{"formula": "Cr₂Ag₂GeS₆", "sg": "C2/m, No. 12", "xc": "DFT (r2SCAN)", "electron mass (at 12° from a) [m_e]": 1.3, "electron mass (along b) [m_e]": 2.6, "electron mass (at 12° from the normal to the ab plane) [m_e]": 4.6}
{"formula": "Sc₄BBr₅", "sg": "C2/m, No. 12", "xc": "DFT (r2SCAN)", "absorption of a small sphere in water (400 to 700 nm) [μm²/μm³]": 13, "absorption of a small sphere in water (700 to 1350 nm) [μm²/μm³]": 7.6}
{"formula": "H₄O₁₀USe₂", "sg": "P2₁/c, No. 14", "xc": "r2SCAN+rVV10", "electrons per atom (filled shells, Se 4p)": 1.8, "band centre from the valence band top (filled shells, Se 4p) [eV]": -5.02, "electrons per atom (filled shells, O 2p)": 4.7, "band centre from the valence band top (filled shells, O 2p) [eV]": -2.68}
{"formula": "CrBaS₃", "sg": "Pnma, No. 62", "xc": "DFT (r2SCAN)", "formation energy [eV/atom]": -1.4}
{"formula": "CaMgAuGa", "sg": "Amm2", "xc": "DFT (r2SCAN)", "mean Bader charge (Ca) [e]": 1.36, "mean Bader charge (Mg) [e]": 1.38, "mean Bader charge (Au) [e]": -2.23, "mean Bader charge (Ga) [e]": -0.52}
{"formula": "AuRh₅Y₆", "sg": "Cmmm, No. 65", "xc": "DFT (r2SCAN)", "mean Bader basin volume (Y) [Å³]": 14.7, "mean Bader basin volume (Rh) [Å³]": 25.9, "mean Bader basin volume (Au) [Å³]": 27.4}
{"formula": "FeMnGe", "sg": "P3̄m1, No. 164", "xc": "DFT (r2SCAN)", "states at the Fermi level [per eV per atom]": 0.57}
{"formula": "Al₃ZnSc₃", "sg": "Imm2, No. 44", "xc": "DFT (r2SCAN)", "shear modulus [GPa]": 61.4, "Young's modulus [GPa]": 148, "Poisson ratio": 0.20, "density [g/cm³]": 3.50, "hydrostatic bulk modulus [GPa]": 81.1, "universal anisotropy index": 0.42}
{"formula": "NiIrPt", "sg": "P4mm", "xc": "DFT (r2SCAN)", "mean Bader basin volume (Ni) [Å³]": 9.8, "mean Bader basin volume (Ir) [Å³]": 14.5, "mean Bader basin volume (Pt) [Å³]": 16.1}
{"formula": "Cs3Cd2PaO6", "sg": "P-3m1", "xc": "DFT (r2SCAN)", "mean Bader basin volume (Cs) [Å³]": 38.0, "mean Bader basin volume (Cd) [Å³]": 22.8, "mean Bader basin volume (Pa) [Å³]": 15.8, "mean Bader basin volume (O) [Å³]": 17.6}
{"formula": "IrRh₂Ba₃O₉", "sg": "R3̄m, No. 166", "xc": "DFT (r2SCAN)", "volume [Å³/atom]": 14}
{"formula": "CuNpO₈Te₂", "sg": "P1̄, No. 2", "xc": "r2SCAN+rVV10", "mean electron effective mass [m_e]": 4.70}
{"formula": "Sn₃Cu₄Ca₂Ge", "sg": "P4̄m2, No. 115", "xc": "DFT (r2SCAN)", "nearest neighbours (Cu–Sn) [Å]": 2.54, "nearest neighbours (Cu–Ge) [Å]": 2.58, "nearest neighbours (Ca–Sn) [Å]": 3.31}
{"formula": "Ag4AuAl", "sg": "Cmmm", "xc": "DFT (r2SCAN)", "electrons per atom (filled shells, Ag 4d)": 9.8, "band centre from the Fermi level (filled shells, Ag 4d) [eV]": -4.97, "electrons per atom (filled shells, Au 5d)": 9.7, "band centre from the Fermi level (filled shells, Au 5d) [eV]": -5.03, "electrons per atom (filled shells, Al 3p)": 2.5, "band centre from the Fermi level (filled shells, Al 3p) [eV]": -3.91}
{"formula": "MoP₂O₈", "sg": "P3̄m1, No. 164", "xc": "r2SCAN+rVV10", "mean electron effective mass [m_e]": 0.76}
{"formula": "ZnTa₅", "sg": "Cmmm, No. 65", "xc": "DFT (r2SCAN)", "interband ε2 (3 eV)": 16, "interband ε2 (5 eV)": 13}